First-principles data

1. Tb3Fe2Ni7 (0001) (R-3m): r2SCAN (remark: on (0001), C next to Ni and Tb, H to Ni) energy barrier for CH4 dissociation from the molecularly adsorbed state (r²SCAN) 0.37 eV, r2SCAN activation energy for CH4 dissociation from the gas phase 0.215 eV, r2SCAN TS energy for CH4 dissociation relative to the gas-phase molecule and clean surface 0.21 eV
2. Ta5Ni8 (R-3m), (0001) surface: r2SCAN (remark: on the first side of (0001), C next to Ta, H to Ni and Ta) energy barrier for CH4 dissociation from the molecularly adsorbed state (r²SCAN) 0.50 eV, r2SCAN activation energy for CH4 dissociation from the gas phase 0.248 eV, E_ads(dissociated CH4, adjacent fragments, r2SCAN) -0.57 eV, r2SCAN TS energy for CH4 dissociation relative to the gas-phase molecule and clean surface 0.25 eV
3. Ti5Ta (10-10) (P-62m): r2SCAN (remark: on (10−10), next to Ti) energy barrier for CH4 dissociation from the molecularly adsorbed state (r²SCAN) 0.62 eV, r2SCAN activation energy for CH4 dissociation from the gas phase 0.424 eV, r2SCAN TS energy for CH4 dissociation relative to the gas-phase molecule and clean surface 0.42 eV
4. NbCoB3 (1 3 1) (Cmcm): r2SCAN (remark: on (131), C next to Nb, H to B and Nb) energy barrier for CH4 dissociation from the molecularly adsorbed state (r²SCAN) 0.97 eV, r2SCAN activation energy for CH4 dissociation from the gas phase 0.807 eV, r2SCAN TS energy for CH4 dissociation relative to the gas-phase molecule and clean surface 0.81 eV